Simulation summary

1. ZrSSe/ZrS2 van der Waals bilayer in AbC AbC stacking, upper ZrSSe layer with S facing ZrS2, Se facing vacuum and Zr in between, stacking sequence read from the bottom up, capital letters denote anions, lattice-matched by strain: DFT-LDA (remark: not checked against measurements) valence-band maximum (VBM) vs. vacuum above the slab -5.885 eV, CB edge position vs. top vacuum level -5.599 eV